| Compound | Method | Combined strain and steric hindrance energy [eV per dimer] |
|---|---|---|
| H–Si(CH2)–NH–Si(O)–PH2 dimers at −1% strain | DFT (PBE) | 2.63 |